{"formula": "Cu₂Ge", "sg": "P4/nmm, No. 129", "xc": "DFT (r2SCAN)", "unscreened intraband plasma energy [eV]": 8.19, "minimum Drude plasma frequency over polarization directions [eV]": 7.29, "lowest volume plasmon energy Ep [eV]": 16.71, "LSPR quality factor −ε′/ε″ (λ = 633 nm)": 1.7, "solar absorptance of an opaque sample [%]": 24, "VLT (10 nm film) [%]": 41}
{"formula": "Cs2KTlCl4", "sg": "P2/m", "xc": "r2SCAN+rVV10", "mh at 8° to the (100) plane normal [mₑ]": 1.9, "effective mass of holes in the b direction [mₑ]": 2.2, "hole eff. mass (8° from c) [mₑ]": 2.6}
{"formula": "Ti4CrGe3", "sg": "I4/mcm", "xc": "DFT (r2SCAN)", "average Ti Bader charge [e]": 1.12, "average Cr Bader charge [e]": 0.33, "average Ge Bader charge [e]": -1.60}
{"formula": "Ta₂WTe₄Se₂", "sg": "P3m1, No. 156", "xc": "r2SCAN+rVV10", "magnetization M [μB/atom]": 0.00}
{"formula": "C₁₀H₁₀N₂NaO₄ReS₂", "sg": "P1̄, No. 2", "xc": "r2SCAN+rVV10", "second-order elastic constant C44 [GPa]": 13.1, "second-order elastic constant C55 [GPa]": 6.0, "second-order elastic constant C66 [GPa]": 8.4, "second-order elastic constant C14 [GPa]": 0.8, "second-order elastic constant C15 [GPa]": -1.5, "second-order elastic constant C16 [GPa]": 0.8}
{"formula": "LaCu₃Ge", "sg": "Cmcm, No. 63", "xc": "DFT (r2SCAN)", "hyperbolic window width [eV]": 0.00, "mean imaginary dielectric constant ε₂ due to interband transitions at wavelengths of 800 to 2500 nm": 39}
{"formula": "Y2Pd2Ge", "sg": "C2/c", "xc": "DFT (r2SCAN)", "main component Vzz of the EFG tensor at Y [×10²¹ V/m²]": -4.78, "EFG asymmetry parameter η at the Y site": 0.28, "main component Vzz of the EFG tensor at Pd [×10²¹ V/m²]": 16.0, "EFG asymmetry parameter η at the Pd site": 0.39, "unsigned quadrupole coupling constant (QCC) of Pd [MHz]": 256, "highest ν_NQR(Pd) [MHz]": 74.5}
{"formula": "C₁₄H₁₃F₂N₃O₂S", "sg": "P1̄, No. 2", "xc": "r2SCAN + spin-orbit coupling", "hole-band spin splitting [meV]": 0.00, "linear spin-splitting coefficient for holes [eV Å]": 0.00, "energy separation of the spin-split conduction bands [meV]": 0.00, "spin-splitting coefficient α for conduction electrons [eV Å]": 0.00}
{"formula": "PtBi2S", "sg": "R-3m", "xc": "DFT (r2SCAN)", "average volume of platinum atoms by Bader partitioning [Å3]": 24.8, "average volume of bismuth atoms by Bader partitioning [Å3]": 23.1, "average volume of sulfur atoms by Bader partitioning [Å3]": 25.1}
{"formula": "Ce3WN6", "sg": "Cmc21", "xc": "DFT (r2SCAN)", "average Ce Bader charge [e]": 2.12, "average W Bader charge [e]": 2.35, "average N Bader charge [e]": -1.45}
{"formula": "Co₄Zn₃", "sg": "I4/mmm, No. 139", "xc": "DFT (r2SCAN)", "d ln μ/d ln V of the magnetic moment μ": 0.56, "bulk modulus B [GPa]": 150}
{"formula": "K₂CaP₂O₇", "sg": "P2₁/c, No. 14", "xc": "DFT (r2SCAN)", "electron effective mass for density of states calculations [mₑ]": 0.54, "conduction band effective density of states Nc at 300 K [per cm³]": 1e+19, "spacing of the two lowest CBs [eV]": 0.82, "hole effective mass [mₑ]": 4.5, "density-of-states mass md* for holes [mₑ]": 4.4, "effective density of states for holes at T = 300 K [per cm³]": 2.3e+20}
{"formula": "C₁₄H₁₃NO₆Zn", "sg": "P1̄, No. 2", "xc": "hybrid DFT (HSE06)", "calculated energy gap [eV]": 4.00}
{"formula": "LiSrPuBr₆", "sg": "P3̄1c, No. 163", "xc": "r2SCAN+U", "per-atom electron population of the occupied Pu(6d) states": 1.8, "per-atom electron population of the occupied Pu(5f) states": 5.2, "centroid of the occupied Pu 5f PDOS (E_VBM = 0) [eV]": -0.56, "per-atom electron population of the occupied Br(4p) states": 5.5, "centroid of the occupied Br 4p PDOS (E_VBM = 0) [eV]": -1.99}
{"formula": "SrCoNpO5", "sg": "C2/c", "xc": "r2SCAN+U", "energy above the hull (EAH) [meV per atom]": 46, "volumetric mass density [g/cc]": 6.32, "DFT+SOC formation energy [eV atom⁻¹]": -2.833}
{"formula": "Sc₄Ni₂RuGa", "sg": "R3̄m, No. 166", "xc": "DFT (r2SCAN)", "per-atom electron population of the occupied Sc(3d) states": 1.9, "scandium 3d band centre (filled states only, Fermi level at zero) [eV]": -2.05, "per-atom electron population of the occupied Ni(3d) states": 8.8, "nickel 3d band centre (filled states only, Fermi level at zero) [eV]": -2.04, "per-atom electron population of the occupied Ru(4d) states": 7.6, "ruthenium 4d band centre (filled states only, Fermi level at zero) [eV]": -2.17}